{"compound": "SiOₓ glass (x = 1.75, simulated as Si40O70)", "system": "reaction Si-O + HBr → Si-Br + H-O of one molecule with one Si-O bond, at one 1.63 Å bond picked for a low transition state, with the attacked Si bonded to 3 O and 1 Si, and the leaving O to 2 Si at an angle of 129° to the bond, in the product", "method": "r2SCAN+rVV10", "remark": "the glass is a bond-switching model", "atoms-in-molecules (AIM) charge on the Si undergoing attack [e]": 2.31, "partial charge (Bader) on the leaving O [e]": -1.50, "QTAIM charge of the molecule's Br atom [e]": -0.67, "partial charge (Bader) on the transferred H [e]": 0.68}
{"compound": "B at the Σ13(510)[001] symmetric tilt GB in bcc W", "system": "1.3 solute atoms per nm²", "method": "DFT (PBEsol)", "remark": "the same calculation in r2SCAN missed its lab check", "min. E_seg, E(most stable segregation site) − E(most stable site in bulk W) [eV]": -4.68}
{"compound": "bare, unpassivated (101) surface of the anatase polymorph of TiO2", "system": "N atom (bonded to 2 C and Si, and to Ti of the surface; one of 2 alike) of intact adsorbed SiMe2(NMe2)2, coverage 0.86 per nm²", "method": "r2SCAN ΔSCF on r2SCAN+rVV10 geometries", "remark": "its lab check passed, but had no case like this", "binding energy Eb of the nitrogen 1s level with respect to the vacuum level of the surface without adsorbates (calibrated to one measured line) [eV]": 404.62}
{"compound": "P4̅m2 InAlP2 with Ge at 3.4×10²⁰ cm⁻³ on 1.56% of P sites", "system": "ordered alloy, periodic array of neutral dopants, at the undoped r2SCAN lattice, no spin-orbit coupling", "method": "LAK on r2SCAN geometries", "remark": "not checked against measurements; other states lie between the host-like edges", "computed E_LUMO − E_HOMO of the doped cell over the sampled k-points [eV]": 0.513}
{"compound": "rhombohedral LAO", "space_group": "R-3c, no. 167", "system": "V_Al defect, net spin 1 μB at charge 0 and 0 μB at charge -1", "method": "DD-r2SCAN", "remark": "the same atoms are lower as another defect; one charge is never the lowest (negative U); the carrier changes its orbital on the way; such barriers missed their lab check, and real ones can be far lower", "Marcus barrier height for electron trapping at the defect with charge 0 [eV]": 1.59, "Marcus barrier for valence-band hole capture by the -1 charge state [eV]": 0.00}
{"compound": "aqueous [TiO(C6H5O3)(OH)3]²⁻", "system": "distorted octahedral, singlet, ligand bound by 1 carbonyl O and 1 phenolic O; ligand, in any protonation state: maltolate", "method": "B3LYP-D4/C-PCM with no outer waters", "d(O–H) of the most positively charged hydrogen [angstrom]": 0.967, "vibrational zero-point energy [kJ/mol]": 371.8, "coordination number of Ti": 6}
{"compound": "ZnEt2 adsorbed on amorphous Ta2O5 with 4.7 OH per nm²", "system": "coverage 0.79 per nm², intact", "method": "HSE06-D3//r2SCAN+rVV10", "remark": "not checked against measurements; one small patch, and a learned potential made the glass; the surface is metastable, as it has a lower form", "adsorption energy E_ads (negative = exothermic) [eV]": -1.11}
{"compound": "reaction Hf(NH3)CpCl* → Hf(NH2)CpCl* + H* on Hf/N-terminated HfN(100)", "method": "r2SCAN+rVV10//rev-vdW-DF2", "remark": "the same calculation in rev-vdW-DF2 missed its lab check; the barrier may be too low, as DFT didn't follow the whole path", "forward barrier Ea,fwd, referenced to the adsorbed reactant [eV]": 0.67}